Simulation summary

With GGA-PBEsol, we obtain for NaFeO₆Br (space group P312) a Voigt–Reuss–Hill shear modulus of 11.15 GPa, a VRH Young's modulus of 31.63 GPa, an elastic modulus C11 of 161.9 GPa, an elastic modulus C12 of 147.1 GPa, an elastic modulus C13 of 19.96 GPa and an elastic modulus C33 of 52.04 GPa.
With MACE-MPA-0 (machine-learned potential), we obtain for FeRhCoSi (space group F-43m) (remark: doubtful: the cell is unstable against strain in DFT) a Voigt–Reuss–Hill shear modulus of 62.67 GPa, a VRH Young's modulus of 172.4 GPa, an elastic modulus C11 of 268.0 GPa, an elastic modulus C12 of 211.1 GPa, an elastic modulus C44 of 105.6 GPa and a polycrystalline Poisson's ratio ν (Hill average) of 0.375.
Calculations on α-stannous sulfide (under 3 GPa pressure) with r²SCAN yield a Voigt–Reuss–Hill shear modulus of 26.31 GPa, a VRH Young's modulus of 66.23 GPa, a polycrystalline Poisson's ratio ν (Hill average) of 0.259, a polycrystalline P-wave velocity of 3.885 km/s and a S-wave velocity of the polycrystalline material of 2.216 km/s. Experiment gives SnS (Pnma) at ambient pressure a shear modulus of 14.5 GPa (ultrasonic pulse echo), a Young's modulus of 39.6 GPa (ultrasonic pulse echo), a Poisson's ratio of 0.37 (ultrasonic pulse echo), a longitudinal speed of sound of 3.715 km/s (ultrasonic pulse echo) and a transverse speed of sound of 1701 m/s (ultrasonic pulse echo).
With HSE06, we obtain for Mo3WO12 (space group P1) a Voigt–Reuss–Hill shear modulus of 29.07 GPa, a VRH Young's modulus of 72.24 GPa, a highest phonon frequency at q = 0 for the cell used in the calculation of 1085 cm⁻¹, a mixing energy relative to WO₃ and MoO₃ in the P21/c structure of 3.417 meV/atom, a polycrystalline Poisson's ratio ν (Hill average) of 0.242 and a polycrystalline P-wave velocity of 4.131 km/s.
Calculations on Pb3SnSSe3 (space group Cm) with PET-MAD-S 1.6 (machine-learned potential) yield a Voigt–Reuss–Hill shear modulus of 21.50 GPa, a VRH Young's modulus of 54.48 GPa, a polycrystalline Poisson's ratio ν (Hill average) of 0.267, a polycrystalline P-wave velocity of 3.029 km/s, a S-wave velocity of the polycrystalline material of 1.708 km/s and an elastic-constant Debye temperature TD of 185.3 K.
With MACE-MPA-0 (machine-learned potential), we obtain for HfNb₂N (space group P4/nmm) a Voigt–Reuss–Hill shear modulus of 45.22 GPa, a VRH Young's modulus of 126.7 GPa, an elastic modulus C11 of 320.2 GPa, an elastic modulus C12 of 166.6 GPa, an elastic modulus C13 of 152.9 GPa and an elastic modulus C33 of 326.0 GPa.
With PET-MAD-S 1.6 (machine-learned potential), we obtain for B₅P₃AsSb (space group R3m) a Voigt–Reuss–Hill shear modulus of 128.6 GPa, a VRH Young's modulus of 299.7 GPa, an elastic modulus C11 of 332.9 GPa, an elastic modulus C12 of 67.98 GPa, an elastic modulus C13 of 42.18 GPa and an elastic modulus C33 of 372.1 GPa.
Calculations on Y₂SbO₂ (space group I4/mmm) with MACE-MPA-0 (machine-learned potential) yield a Voigt–Reuss–Hill shear modulus of 30.70 GPa, a VRH Young's modulus of 82.64 GPa, an elastic modulus C11 of 131.9 GPa, an elastic modulus C12 of 87.79 GPa, an elastic modulus C13 of 55.87 GPa and an elastic modulus C33 of 143.7 GPa.